DFT results

Calculations on PrNi6Zn6 (Immm) with DFT (PBE) yield a V/N of 14 A^3/atom.
With DFT (PBE), we obtain for SnSi5C6 (P3m1) (external pressure of 4.5 GPa) a hole eff. mass (directional harmonic avg.) of 0.574 m_0.
Calculations on HfSiO4 (F-43m) with DFT (PBE) yield a softest optical mode frequency at q = 0 (negative if unstable) of 52.19 1/cm, a ⟨ε_∞⟩ of 2.233, a mean long-wavelength refractive index of 1.494 and a birefringence Δn (n_e − n_o) of 0.000. Experimentally, HfSiO4 (phase not stated) has an electronic permittivity of 3.8.
Calculations on ScGaBN3 (P-3m1) with PET-OMat-S (machine-learned potential) yield a softest optical mode frequency at q = 0 (negative if unstable) of -344.3 1/cm.
With rev-vdW-DF2, we obtain for ordered W0.25Mo0.75Se0.5Te1.5 (P3m1) (+3% [1-100] uniaxial strain) a ΔE vs. the undeformed cell of 8.116 meV per atom and an applied uniaxial stress (σ > 0 for tension) of 3.589 GPa.
With r2SCAN meta-GGA, we obtain for ordered Sn1.5Si1.5Ge2C (Pmm2) (+2% biaxial (100) strain at constant perpendicular cell length) a mean nearest-neighbour distance of 2.335 angstrom, a shortest Ge–neighbor distance in the first coordination shell of 2.386 angstrom and a distance from germanium to the furthest atom in its first coordination sphere of 2.611 angstrom.
Calculations on a 2D form of ordered In0.5Ga0.5Te with DFT-LDA yield a theoretical E_g^dir of 1.394 eV.
With DFT (PBE), we obtain for La2ScLuO6 (Pm) (+0.5% uniaxial strain along [001]) a ΔE vs. the undeformed cell of 0.106 meV per atom and an applied uniaxial stress (σ > 0 for tension) of 0.591 GPa.